First-principles data

r2SCAN with half a core hole run on amorphous oxide with a metal composition of In:Ga:Zn = 3:2:1, O atom (neighbours In at 2.04 Å (which has 5 O), In at 2.07 Å (4 O), In at 2.25 Å (4 O); 3.54 Å from the defect) at an O vacancy (charge 0; the missing O was bonded to 2 In and 1 Ga; nearest metals In at 1.8 Å, In at 2.3 Å, Ga at 2.6 Å, Ga at 3.0 Å and Ga at 3.3 Å), broadening of 1 eV, energy axis shifted so the ZnO peak matches experiment (remark: not checked against measurements; a learned potential made the glass; it may ionize in a larger cell) finished: oxygen K-edge photoabsorption cross section at peak 1 of 4 = 0.82 Mb, O K-edge XAS peak cross-section (peak 2 of 4) = 0.93 Mb, photoabsorption cross-section σ at the 3rd of 4 O K-edge peaks = 0.44 Mb, O K-edge XAS peak cross-section (peak 4 of 4) = 0.47 Mb
RPBE//rev-vdW-DF2 run on MoI4 on Si-terminated tetragonal MoSi2(112) in the presence of preadsorbed hydrogen (7.3 × 10¹⁴ atoms/cm²), lateral cell area: 1.24 nm² (remark: the same calculation in rev-vdW-DF2 missed its lab check on clean surfaces; the surface itself rearranges; the layer rearranges into a higher form than its reference, and a lower one may exist; it may split as it lands) finished: surface binding energy of the adsorbate, E_b (negative if bound) = 0.04 eV
PBEsol on r2SCAN+rVV10 geometries run on (001)-oriented SrNbO3/P4mm-PbTiO3/SrNbO3 heterostructure with NbO2-terminated electrodes under short-circuit boundary conditions, 17 cation planes thick, ending in PbO, cubic perovskite SrNbO3 strained to fit the film, started as one domain, polarity named as it started (remark: the same calculation in HSE06 missed its lab check; the film split into two opposed domains, so its polarization and field are only means; the relaxation didn't fully converge; sensitive to the k-mesh; sensitive to spin; carriers spilled into the film in r2SCAN+rVV10, so barriers and fields reflect a pinned band edge, not the interface; rough, as the potential in the film isn't linear) finished: electron barrier height for polarization directed away from the interface = -0.55 eV, n-type SBH (polarization into the interface) = -0.68 eV, hole Schottky barrier height with polarization pointing away from the interface = 2.07 eV, p-type SBH (polarization into the interface) = 2.20 eV
r2SCAN molecular dynamics run on fluorinated (-111) surface of monoclinic HfO2 with 18.3 fluorine atoms per square nanometer, one impact of a neutral 75 eV Ar atom, θ_in = 0°, aimed 0.1 Å from the topmost atom, here F, along a line 0.08 Å from F 1.8 Å above the top and 0.69 Å from Hf in the top level, surface at 0 K (remark: one trajectory, not a mean) finished: max. Ar depth relative to the highest host atom (positive below, negative above) = -2.11 Å, closest-approach distance r_min of the projectile to any fluorine atom = 1.14 Å, closest-approach distance r_min of the projectile to any hafnium atom = 2.40 Å, maximum recoil energy of any O target atom = 2.71 eV, maximum recoil energy of any Hf target atom = 14.55 eV, maximum recoil energy of any F target atom = 44.80 eV
LAK on r2SCAN geometries run on a-Ga-Zn-O (cation ratio Ga:Zn = 1:2), O atom (bonded to 1 Ga and 2 Zn; 3.03 Å from the defect) at interstitial H (charge -1; as H on metal; nearest metals Zn at 1.7 Å, Ga at 1.7 Å, Zn at 2.7 Å, Zn at 3.0 Å and Zn at 3.1 Å) (remark: such values missed their lab check; a learned potential made the glass; usually not the lowest form at this charge) finished: ¹⁷O quadrupolar coupling constant C_Q = 4.58 MHz
harmonic transition-state theory on rev-vdW-DF2 run on the reaction AlH3(N(CH3)3)* → AlH3* + N(CH3)3* on Al/Sc-terminated Al3Sc(111) precovered with 2.5 (MeCp) per nm², 2.03 nm² cell (remark: this method missed its lab check on clean surfaces' barriers; the surface itself rearranges; the layer rearranges into a higher form than its reference, and a lower one may exist; it may split as it lands; may include a further rebuilding of the surface; may be too fast, as any rise to the separated fragments isn't counted) finished: log10 k_fwd (s⁻¹) at 200 °C = 7.0, log10 k_fwd (s⁻¹) at 300 °C = 7.9, log10 k_fwd (s⁻¹) at 400 °C = 8.6
r2SCAN with HSE06 band edges run on Ga3AlP4 in P-43m, Nb-on-Al substitution (NbAl), alloy with ordered site occupancies, growth conditions best suited to forming the defect, μ_Nb − μ_Nb(elemental) = -1.22 eV, μ_Al − μ_Al(elemental) = -0.5 eV (remark: the defect may not keep this charge in a larger cell; not checked against measurements) finished: defect formation energy ΔH_D,q (q = -2, E_F = E_V) = 7.51 eV
LAK on r2SCAN geometries run on a-Ga-Zn-O (cation ratio Ga:Zn = 2:1), Zn atom (bonded to 4 O; to 5 O without the defect; 3.17 Å from the defect) at interstitial H (charge +1; as a hydroxyl; nearest metals Zn at 2.4 Å, Ga at 2.4 Å, Ga at 2.5 Å, Zn at 2.6 Å and Ga at 2.7 Å) (remark: such values missed their lab check; a learned potential made the glass) finished: ⁶⁷Zn quadrupolar coupling constant C_Q = 20.8 MHz
DFT (r2SCAN) run on InGaZnO4 (indium gallium zinc oxide) in P2/m, Si-vacancy pair (SiGa–VGa), ordered cations, spin moment of 1 μB in the +1 charge state and 0 μB in the 0 charge state (remark: one charge is never the lowest (negative U); the spin is unsure) finished: ΔQ in the one-dimensional configuration coordinate diagram (+1/0) = 4.89 amu^½ Å, maximum atomic displacement between charge states +1 and 0 = 0.42 Å
DD-r2SCAN run on α-Al2O3 in R-3c, Y on Al's site next to Zn on Al's site, in its lowest form at each charge (remark: the supercell may bias an open shell's anisotropy; not checked against measurements) finished: lowest principal elastic dipole moment at charge +1 and E_F = E_v (positive sign: defect expands the lattice) = 28.2 eV, intermediate principal value of the elastic dipole tensor (positive = expansive) for charge state +1, Fermi level at the VBM = 33.7 eV, P_1 in the +1 charge state for E_F = E_v (elastic dipole principal values ordered P_1 ≥ P_2 ≥ P_3, positive for dilatation of the crystal) = 39.6 eV
r2SCAN+rVV10//rev-vdW-DF2 run on Ru(tmm)(CO)3* → Ru(CO)3* + tmm* on the Ru(10-15) surface precovered to 11.8 H nm⁻², 1.69 nm² cell, tmm: trimethylenemethane (remark: the same calculation in rev-vdW-DF2 missed its lab check on clean surfaces' barriers; the clean surface's value is doubtful) finished: coverage-induced shift of the transition-state energy from its clean-surface value, both relative to the gas phase = 1.89 eV
harmonic transition-state theory on optB88-vdW//rev-vdW-DF2 run on the reaction C2* → 2 C* on Rh(100) (remark: the same calculation in rev-vdW-DF2 missed its lab check on barriers) finished: log10 k_fwd (s⁻¹) at 200 °C = 3.0, log10 k_fwd (s⁻¹) at 300 °C = 4.6, log10 k_fwd (s⁻¹) at 400 °C = 5.8, log₁₀(k_−1/s⁻¹), reverse step, per site with θ = 1 for each reacting adsorbate, T = 300 °C = -9.8
RPBE//r2SCAN+rVV10 run on Si–Co–Si-terminated CoSi2(111) dosed from the pristine state to 16.4 adsorbed O per nm², reaction 1/2 O2(g) → O(surface), A = 1.10 nm² per surface cell (remark: not checked against measurements; a rebuilt layer, which a real surface needn't reach; the slab may be too thin) finished: ΔE_r averaged over coverage from 0 to this value = -3.58 eV, ΔE_r averaged over the coverage interval starting at 12.8 nm⁻² and ending at this coverage = -3.77 eV
r2SCAN+rVV10 run on InMe3 adsorbed on bare WC(0001), ending in W, coverage 1.14 per nm², reacted: split into InCH3 (on W) and 2 × CH3 (on W), 2 In-C bonds opened finished: nonlocal correlation contribution to the adsorption energy (dispersion) = -0.72 eV
DFT (r2SCAN) run on missing oxygen atom with 2 added hydrogen atoms near the interface of SiO2 with the polar faces of GaN, 0.7 Å into amorphous SiO2 from interface 1 (Ga face, (0001), of GaN) (remark: one site in one model; this method missed its lab check) finished: d(O-H), q = +2 = 0.977 Å, harmonic O-H stretch wavenumber, charge state +2 = 3514 1/cm, O-H stretch wavenumber with anharmonic correction, charge +2 = 3289 1/cm, harmonic ω(O-D) at charge state +2 = 2558 1/cm, anharmonic stretch wavenumber of the O-D bond, charge +2 = 2439 1/cm
DFT (PBEsol) run on NH2-terminated α-cristobalite SiO2(101) (4.9 NH2/nm²), band of the Si-N stretch of NH2 bonded to Si (mixed with the motion of the slab's own bonds; 7 modes per cell) at the reacting site before the step N-H* + HfCl4 → N-HfCl3* + HCl, A_cell = 1.6 nm² (remark: not checked against measurements; one of several forms of this termination) finished: absolute IR intensity A per cell (E-field perpendicular to the surface) = 300 km/mol